Computed values

rhombohedral Sc2Zr5O13 in R3
functional: r²SCAN
piezoelectric d coefficient for hydrostatic loading: 1.8 pC/N
lowest principal piezoelectric d coefficient (E ∥ polar axis): -0.5 pC/N
highest piezoelectric charge constant in shear: 2.7 pC/N
highest piezoelectric coupling k² for thickness-shear vibration: 0.2 %

LuGaO3 in P63cm
functional: r²SCAN
piezoelectric d coefficient for hydrostatic loading: 0.079 pC/N
lowest principal piezoelectric d coefficient (E ∥ polar axis): -0.2 pC/N
highest piezoelectric charge constant in shear: 0.7 pC/N
highest piezoelectric coupling k² for thickness-shear vibration: 0.1 %